Task: estimate the DFT (r2SCAN) result for orthorhombic WNbC<sub>2</sub> (space group Amm2) (lattice parameters set to WMoC<sub>2</sub> values).
Answer: EPC constant λ 0.677 and electronic mean free path ℓ at 300 K 3.708 nm

Q: What does hybrid DFT (HSE06) give for orthorhombic CdBe<sub>4</sub>S<sub>2</sub>Se<sub>3</sub> (space group Imm2) (under uniaxial strain of +3% in the [010] direction, other dimensions fixed)?
A: The theoretical energy band gap is 3.1 eV.

Q: What does DFT (r2SCAN) give for tetragonal ordered Ga<sub>0.5</sub>Al<sub>0.5</sub>Sb (space group I-42d)?
A: The cell volume per atom is 29 Å3/atom.

Task: estimate the hybrid DFT (HSE06) result for monoclinic ZrTa<sub>2</sub>Nb<sub>2</sub> (space group C2/m).
Answer: formation energy from the elements 0.1 eV per atom

Task: estimate the SevenNet-l3i5 (machine-learned potential) result for CsRbOsO2F4 (space group Cm) (-3% biaxial strain in the (001) plane).
Answer: cell volume per atom 18 Å3/atom

Q: What does PET-OMat-S (machine-learned potential) give for tetragonal V<sub>4</sub>CrMn (space group P4/mmm)?
A: The formation energy from the elements is -0.2 eV per atom.

Task: estimate the r2SCAN+D3(BJ) result for GeS2 (space group P42/nmc) (+3.6% shear strain between [100] and [001]).
Answer: mean nearest-neighbour distance 2.232 Å, smallest first-neighbour distance of sulfur 2.231 Å and longest S–neighbour distance in the first coordination sphere 2.235 Å

Q: What does r2SCAN+D3(BJ) give for K3Ag3Bi2 (space group R-3m)?
A: The m<sub>e</sub>* is 0.23 m_0.

Task: estimate the WC result for rhombohedral Sr<sub>2</sub>Au<sub>3</sub>Ge (space group R-3m) (+1.5% isotropic strain within the (0001) plane).
Answer: N(E) within ~0.2 eV of E<sub>F</sub> 0.406 states/eV per atom

Q: What does hybrid DFT (HSE06) give for Ir5Ni (space group P4/mmm) (-2% biaxial strain in the (110) plane)?
A: The cell volume per atom is 13 Å3/atom.

Q: What does r2SCAN+D3(BJ) give for monoclinic YLuGa<sub>2</sub>Te<sub>6</sub> (space group Cm)?
A: The theoretical energy band gap is 0.7 eV.

Task: estimate the hybrid DFT (HSE06) result for LaY2HfO (space group P4/mmm).
Answer: N(E) within ~0.2 eV of E<sub>F</sub> 0.943 states/eV per atom